compound & space group & case & functional & remark & calculated VBM–CBM gap [eV] & measured \\
\hline
CrB-type NbB & - & +2% uniaxial strain along [100] & DFT (r2SCAN) & - & 0.00 & unstrained NbB (B_f, Cmcm): band gap 0 eV (a metal, no gap) \\
CuAgB2Se4 & I-4 & - & DFT (LDA) & - & 1.62 & - \\
cubic Cs$_{4}$MoS$_{4}$ & P$\bar{4}$3m & on the lattice of Rb4MoS4 & DFT-PBEsol & doubtful: the gap is so narrow that the bands may be crossed or inverted & 0.11 & - \\
orthorhombic Cs$_{2}$PdF$_{3}$Br & Amm2 & -2.25% biaxial strain in the (001) plane & DFT (LDA) & - & 1.54 & - \\
monoclinic Ag$_{2}$Li$_{2}$MoO$_{4}$ & C2/m & on the lattice of Na2Li2MoO4 & DFT-PBEsol & - & 0.00 & - \\
FrAgCu2S2 & C2/m & C2/m order with 33% unlike pairs & LC-ωPBE & - & 7.19 & - \\
tetragonal SrAu$_{2}$P$_{2}$ & I4/mmm & - & hybrid DFT (HSE06) & - & 0.00 & - \\
SrAsH & R3m & +1.5% biaxial strain in the (0001) plane, other dimensions held & B1WC & - & 1.49 & - \\
rhombohedral CrTi$_{5}$ZrN$_{7}$ & R3m & - & DFT-PBEsol & - & 0.00 & - \\
rhombohedral LaYSbBi & R3m & - & BEEF-vdW & - & 0.00 & - \\
RuCoCu2Al6 & P3m1 & - & hybrid DFT (HSE06) & - & 0.00 & - \\
tetragonal MnCoZn$_{2}$ & I4/mmm & at 3 GPa & DFT (LDA) & - & 0.00 & - \\
monoclinic Lu$_{6}$CN$_{2}$ & C2/m & - & hybrid DFT (HSE06) & - & 0.00 & - \\
cubic Mg$_{2}$FeH$_{6}$ & Fm$\bar{3}$m & - & PBEsol+DMFT & - & 1.76 & - \\
trigonal VW$_{3}$Se$_{7}$Te & P3m1 & - & TASK & - & 0.21 & - \\
rhombohedral Nb$_{3}$Mo$_{3}$PbGe & R3 & +3% uniaxial strain along [0001] & HSEsol+SOC & - & 0.00 & - \\